r2SCAN on HSE06 geometries gives Fe on C's site in C (space group Fd-3m) (charge -1, spin 1/2, about C3v symmetry, nucleus: Fe with 4 C at 1.75 Å, part of the defect and with the most spin) (remark: transition-metal guests' couplings missed their lab check; the orbital term is left out, and may be large) a ⁵⁷Fe isotropic HFC constant of 1.32 MHz and a ⁵⁷Fe dipolar hyperfine parameter A_dip (A∥ = A_iso + 2A_dip) of 19.4 MHz.
r2SCAN on HSE06 geometries predicts that Fe replacing Ga adjacent to Sc replacing Ga (FeGa–ScGa) in wurtzite gallium nitride (charge 0, spin 5/2, about C1 symmetry, nucleus: Fe with 4 N at 1.94 to 1.97 Å, part of the defect and with the most spin) (remark: transition-metal guests' couplings missed their lab check; the orbital term is left out, and may be large) has a ⁵⁷Fe isotropic HFC constant of -10.8 MHz and a ⁵⁷Fe dipolar hyperfine parameter A_dip (A∥ = A_iso + 2A_dip) of 0.10 MHz.